DFT results

When a surface O atom (bonded to Si, and to In of the adsorbate; accepting an H bond from O; 0.4 Å below the adsorbate-free surface's top heavy atom) beside the adsorbed product of the step O-InMe2* + NH3 → O-InMe(NH2)* + CH4 (earlier: InMe3 binds at O-H and loses Me as CH4) on α-cristobalite SiO2(101) with 4.9 Q³ silanols/nm² (surface coverage 0.61 nm⁻²) is calculated with r2SCAN on r2SCAN+rVV10 geometries (remark: the product may have lower forms), the atoms-in-molecules (AIM) charge on O in the ground state is -1.50 e and the Bader charge on core-ionised O, counting the hole's positive charge is -0.85 e.
When Mg on Zr's site next to Ta on Zr's site in monoclinic ZrO2 (P21/c) (charge -1, atom: O with 1 Ta at 1.99 Å, 1 Zr at 2.06 Å and 1 Mg at 2.12 Å, 2.0 Å from the defect) is calculated with r2SCAN, the QTAIM atomic charge of O in the ground state is -1.27 e and the Bader charge difference Δq of O (defective minus pristine crystal) is 0.03 e.
We ran r2SCAN on bromine replacing oxygen in beta-Ga2O3 (charge +1, on the O site with 3 Ga at 1.84 to 1.94 Å, atom: O with 4 Ga at 1.89 to 2.08 Å, 3.0 Å from the defect) and found that its QTAIM atomic charge of O in the ground state is -1.30 e and its Bader charge difference Δq of O (defective minus pristine crystal) is 0.01 e.
When N on O's site next to Zr on Sc's site in cubic Sc2O3 (Ia-3) (charge -2, on the Sc site with 6 O at 2.08 to 2.16 Å) is calculated with r2SCAN, the Bader charge on a single O atom at 2.2 Å from the defect centre is -1.38 e, the Bader charge on a single O atom at 2.3 Å from the defect centre is -1.37 e, the Bader charge on a single O atom at 2.4 Å from the defect centre is -1.38 e, the Bader charge on a single Sc atom at 2.4 Å from the defect centre is 2.02 e, the Bader charge on a single Sc atom at 2.5 Å from the defect centre is 2.02 e and the Bader charge on a single Sc atom at 2.6 Å from the defect centre is 2.03 e.